## SiBrN(CH3)2 adsorbed on Si-terminated C54-TiSi2(111)
RPBE//rev-vdW-DF2 results
remark: the same calculation in rev-vdW-DF2 missed its lab check
E_form relative to CH4, NH3, SiH4, HBr and H2 gases: 1.31 eV

## CHCHCHCH adsorbed on the Ru (0001) facet
RPBE//rev-vdW-DF2 results
remark: the same calculation in rev-vdW-DF2 missed its lab check
ΔE_form (ref. CH4(g) and H2(g)): 4.43 eV